First-principles data

formula	symmetry	system	functional	result
Al2AsBi	I-42d	neutral As-on-Al antisite, 32-atom cell	DD-RSH-CAM	theoretical largest eigenvalue gap in the neighborhood of the Fermi level 0.417 eV; theoretical energy gap between occupied and unoccupied states 0.417 eV
Mg1 Sc4 Zr1	No. 123	-	r2SCAN meta-GGA	formation energy from the elements 0.01 eV/atom